When In4Cu3 in Cmmm is calculated with DFT-PBEsol, the density of states within about 0.2 eV of the Fermi level is 0.322 states/eV per atom.
When Pr2Cu2GeSn in P-6m2 is calculated with DFT-r2SCAN, the density of states within about 0.2 eV of the Fermi level is 1.962 states/eV per atom, the spin polarisation near the Fermi level is 87.66 % and the largest spin moment on one atom is 2.253 μB.
When MoTiN2 in I41/amd is calculated with r2SCAN+rVV10, the density of states within about 0.2 eV of the Fermi level is 0.587 states/eV per atom.
We ran HSEsol+SOC on W2TaTi2N5 in P3m1 and found that its density of states within about 0.2 eV of the Fermi level is 0.313 states/eV per atom.
When Gd3As2Bi in P-3m1 is calculated with PBEsol+U+SOC, the density of states within about 0.2 eV of the Fermi level is 0.259 states/eV per atom, the largest spin moment on one atom is 6.855 μB and the largest orbital moment on one atom, in size is 0.005 μB.
We ran MS-PBEl on Ga2PSb in R3m and found that its density of states within about 0.2 eV of the Fermi level is 0.024 states/eV per atom.
When Rh2Cu3 in R-3m (+0.5% biaxial strain in the (0001) plane) is calculated with SG4, the density of states within about 0.2 eV of the Fermi level is 0.863 states/eV per atom, the energy relative to the unstrained cell is 0.808 meV/atom and the mean in-plane stress, positive in tension is 2.051 GPa.
We ran r2SCAN+SOC on Al2CoY in Cmcm ([100] axis strained uniaxially by +0.5%) and found that its density of states within about 0.2 eV of the Fermi level is 0.722 states/eV per atom, its energy relative to the unstrained cell is 0.197 meV/atom and its uniaxial stress, positive in tension is 0.618 GPa.
When Pb4CdS2Se3 in Imm2 (in the unit cell of CdHg4S2Se3) is calculated with r2SCAN+SOC, the density of states within about 0.2 eV of the Fermi level is 0.069 states/eV per atom.
When AlLa3S in Pm-3m is calculated with DFT-HSE06, the density of states within about 0.2 eV of the Fermi level is 0.422 states/eV per atom, the shear modulus (Hill average) is 30.45 GPa, the Young's modulus (Hill average) is 77.45 GPa, the elastic constant C11 is 142.6 GPa, the elastic constant C12 is 13.59 GPa and the elastic constant C44 is 17.44 GPa.
When Cu2RhSc in P4/mmm is calculated with DFT (LDA), the density of states within about 0.2 eV of the Fermi level is 0.180 states/eV per atom.
We ran SCAN+rVV10 on Al4Y3Ge2 in P-62m and found that its density of states within about 0.2 eV of the Fermi level is 0.413 states/eV per atom.